Simulation summary

When CBrN (space group No. 129) (external pressure of 1 GPa) is calculated with rVV10, the volume is 20.3 Å³/atom. When BaWO3 (space group No. 221) is calculated with SevenNet-0 (machine-learned potential), the volume is 14.5 Å³/atom. When RuAg3Cu4 (space group P2/m) is calculated with PBEsol, the volume is 13.7 Å³/atom. When GaAl2S3 (space group No. 12) is calculated with HSE06+D3, the volume is 22.6 Å³/atom.